Calculated properties

SevenNet-0 (machine-learned potential) predicts that Au2CuSn (Fm-3m) (remark: without LO-TO splitting) has a highest-frequency Γ mode without LO–TO splitting of 102 cm⁻¹.

Experiment gives unstrained MoO3 (Pnma) a refractive index of 2.3. HSE06 predicts that MoO3-II (strained +3% in shear between [100] and [010]) has a lowest photon energy hν with α ≥ 10 μm⁻¹ of 4.304 eV, a reflectance (589 nm) of 17.37 %, a n at 589 nm of 2.429, an extinction coefficient k at 589 nm of 0.000, a n at 193 nm of 1.894 and an extinction coefficient k at 193 nm of 1.750.

BEEF-vdW gives ScMnAl (Imma) an electronic density of states near the Fermi level (within about 0.2 eV) of 0.922 states/eV per atom and a maximum site-projected spin moment of 2.042 μ_B.

PBEsol gives GeSb2S4 (I-4m2) a V/N of 22 Å³ per atom.